Calculated properties

crystal & functional & remark & reaction energy at infinite separation of the adsorbed species [eV] \\
\hline
elementary step Ru(C2H4)F4* + * → RuF4* + C2H4* on Ru(0001) & rev-vdW-DF2 & this method puts whole depositions too far uphill & -0.28 \\
the reaction cyclo[C(CC)CCCHCHCH]* → CCHCHCHC(C)CC* on Mo(321) & optB88-vdW//rev-vdW-DF2 & not checked against measurements & 0.21 \\